DFT results

Task: estimate the r2SCAN result for an extra Pb atom in hydrogenated amorphous silicon nitride (SiN:H) with 20% H (charge +4, mean over cells' lowest sites) (remark: this method missed its lab check; the glass is a bond-switching model; the guest binds to a flaw of the glass in some cells).
Answer: nearest-neighbour distance from Pb 2.40 Å